DFT results

Task: estimate the DFT-r2SCAN result for NaClF₅ (space group Cmcm).
Answer: ε2^inter(3 eV) 0.36 and ε2^inter(5 eV) 4.6

Q: What does DFT-r2SCAN give for NaAgPuS3 (space group P21/m)?
A: The closest Ag–S contact distance is 2.48 Å, the closest Pu–S contact distance is 2.62 Å and the closest Na–S contact distance is 2.81 Å.

Q: What does DFT-r2SCAN give for ThCu₄Au (space group F4̄3m)?
A: The ε2^inter(3 eV) is 12 and the ε2^inter(5 eV) is 11.

Task: estimate the DFT-r2SCAN result for CaY (space group P3m1).
Answer: average atomic basin volume of calcium from Bader analysis 29.7 Å^3 and average atomic basin volume of yttrium from Bader analysis 45.8 Å^3